{"formula": "amorphous InGaZnO4", "case": "O atom (bonded to 1 In and 2 Ga; 3.87 Å from the defect) at interstitial H (charge -1; as a hydroxyl; nearest metals Ga at 2.5 Å, Zn at 2.7 Å, In at 3.0 Å, In at 3.2 Å and Zn at 3.6 Å)", "xc": "r²SCAN", "remark": "not checked against measurements; a learned potential made the glass; metals trap two of the electrons, and in HSE06 such forms are almost never as stable as charge +1; includes a lasting rearrangement of the glass; without the cell's charged background, about 0.2 eV higher per unit of positive charge; with the core hole its sign may differ", "initial-state ΔBE(O 1s) vs. the O mean in the defect-free film [eV]": 0.41, "ΔE_B(O 1s, initial state) with respect to the same site in the defect-free cell [eV]": -0.04}